First-principles data

[rev-vdW-DF2] HCOOH* → CHOH* + O* on Ru(0001) precovered with 9.8 CO/nm², 1.02 nm² cell (remark: this method missed its lab check on clean surfaces' barriers; any barrier to entering the layer is left out): TS energy vs. gas-phase reactant = 0.25 eV
[RPBE//rev-vdW-DF2] AlH2I* dissociation to AlH2* + I* at the (110) surface of molybdenum: TS energy vs. gas-phase reactant = -2.79 eV